First-principles data

Pd2K4S5O [No. 8]
functional: DFT-PBEsol
remark: doubtful
static k value: 19.0